Within PBE0-D3(BJ)//ωB97X-D3(BJ), the Zr(SH)2 + SH dissociation channel of the isolated Zr(SH)3 molecule (remark: not checked against measurements; a ground state's spin is unsure) is found to have a BDE(0 K) of 3.94 eV.
Within CCSD(T)//ωB97X-D3(BJ), the gas-phase dissociation NbH2 → NbH + H (remark: not checked against measurements) is found to have a BDE(0 K) of 2.72 eV.
Within B2GP-PLYP-D3(BJ)//ωB97X-D3(BJ), the gas-phase dissociation RuCl(OH) → RuCl + OH (remark: not checked against measurements) is found to have a BDE(0 K) of 3.78 eV.
the gas-phase dissociation Hf(MeCp)(NMe2) → Hf(MeCp) + NMe2 was studied in r2SCAN-D4//ωB97X-D3(BJ) (remark: not checked against measurements; a ground state's spin is unsure), where its BDE(0 K) equals 3.75 eV.
Within PBE0-D3(BJ)//ωB97X-D3(BJ), the CrO2(OH) + OH dissociation channel of the isolated CrO2(OH)2 molecule (remark: not checked against measurements; the double hybrid and the other functionals disagree) is found to have a BDE(0 K) of 3.28 eV.
the gas-phase dissociation HfF4(SMe2) → HfF4 + Me2S was studied in B2GP-PLYP-D3(BJ)//ωB97X-D3(BJ) (remark: not checked against measurements), where its BDE(0 K) equals 0.85 eV.
the Ru(CO)(NH3) + CO dissociation channel of the isolated Ru(CO)2(NH3) molecule was studied in PBE0-D3(BJ)//ωB97X-D3(BJ) (remark: not checked against measurements), where its BDE(0 K) equals 2.05 eV.
Within B2GP-PLYP-D3(BJ)//ωB97X-D3(BJ), the gas-phase dissociation BuPO3H2 → nBu + PO(OH)2 (parent molecule: butylphosphonic acid) (remark: not checked against measurements) is found to have a BDE(0 K) of 3.84 eV.
Within ωB97M-V//ωB97X-D3(BJ), the gas-phase bond fission of HOCl yielding ClO + H (remark: not checked against measurements) is found to have a BDE(0 K) of 3.98 eV.
Within r2SCAN-D4//ωB97X-D3(BJ), the gas-phase dissociation LaCl2(OiPr) → LaCl2 + OiPr (remark: not checked against measurements) is found to have a BDE(0 K) of 4.82 eV.
Within r2SCAN-D4//ωB97X-D3(BJ), the gas-phase bond fission of SiHFBr2 yielding SiHBr2 + F (remark: not checked against measurements) is found to have a BDE(0 K) of 6.33 eV.
the gas-phase dissociation n-C3F7OCF=CF2 → CF3CFCF2OCFCF2 + F (parent molecule: perfluoro(propyl vinyl ether)) was studied in ωB97M-V//ωB97X-D3(BJ) (remark: not checked against measurements), where its BDE(0 K) equals 5.00 eV.